Simulation summary

compound; case; method; remark; biaxial strain coefficient of the formation energy ((001) plane, tensile strain positive) in charge state -1, Fermi energy at the valence-band maximum [meV/%]; dE_f/dε for uniaxial stress ∥ [100] (ε > 0 in tension, q = -1, EF = E_VBM, min. over orientations) [meV/%]; formation energy change per unit tensile strain under [100] uniaxial stress, highest value over orientations, q = -1, EF at the valence band maximum [meV/%]
alpha-aluminium oxide; pair made of a gallium-for-aluminum substitution and a carbon-for-oxygen substitution, ground-state configuration in each charge state; DD-r2SCAN; "the supercell may bias an open shell's anisotropy; not checked against measurements"; -358; -149; -105